r²SCAN run on Mn₂As₃ (space group No. 12) finished: log-log slope of magnetic moment versus volume = 0.81, bulk modulus of elasticity = 59.9 GPa
r²SCAN run on Ti₂La₃N₆ (space group No. 139) finished: CIELAB lightness = 62, a* (CIELAB colour) = 2, CIE b* = 3, colour coordinate C* (CIELAB) = 4